Crystal	Symmetry	Case	Functional	Remark	Result
BiNi<sub>2</sub>GaO<sub>6</sub>	R3	-1.2% isotropic strain within the (11-20) plane	HSEsol	-	maximum site-projected spin moment 1.671 μ_B; E<sub>strain</sub> 2.544 meV/atom; average in-plane stress (σ<sub>xx</sub> + σ<sub>yy</sub>)/2 (tensile > 0) -3.420 GPa
AgHf<sub>2</sub>N<sub>3</sub>	P-3m1	-	LDA	without LO-TO splitting	highest-frequency Γ mode without LO–TO splitting 635 1/cm
C10H18Br2N4S2Sn	P-1	-2.4% uniaxial strain along [010]	PET-MAD-S 1.6+D3(BJ) (machine-learned potential)	doubtful: the cells may differ in a second way, such as a distortion that only some of them made, so their differences needn't come from the stated change	E<sub>strain</sub> 0.136 meV/atom
U<sub>2</sub>Pt<sub>2</sub>In	P4/mbm	-	r2SCAN	not the ground state; doubtful	volume per atom 22.6 Å³ per atom
Sc<sub>4</sub>IrCoFe<sub>2</sub>	R-3m	-	MACE-MPA-0 (machine-learned potential)	without LO-TO splitting	highest-frequency Γ mode without LO–TO splitting 218 1/cm
In<sub>2</sub>AlGaP<sub>2</sub>As<sub>2</sub>	Ima2	-	PBEsol+D3	doubtful: it includes the strain energy of another functional's geometry	formation energy -0.29 eV/atom
WCu5	P-62m	-	EAM (force field)	without LO-TO splitting	highest-frequency Γ mode without LO–TO splitting 255 1/cm
CaSnBr<sub>4</sub>	C2/m	-	rev-vdW-DF2	-	formation energy -1.67 eV/atom
Ne	Fm-3m	-	rVV10	doubtful: two programs disagree under rVV10	volume per atom 16.6 Å³ per atom
Nb8Ta3AlMo4	Pm-3m	-	PBEsol	-	density of states within about 0.4 eV of the Fermi energy 0.896 states/eV per atom
Mn4Pt2CuAg	C222	+1% biaxial strain in the (001) plane	PET-OMat-S (machine-learned potential)	-	E<sub>strain</sub> 2.063 meV/atom; average in-plane stress (σ<sub>xx</sub> + σ<sub>yy</sub>)/2 (tensile > 0) 2.236 GPa
CsRbH<sub>2</sub>	P4/mmm	-2.4% isotropic strain within the (110) plane	PBEsol+D3(BJ)	-	volume per atom 21.9 Å³ per atom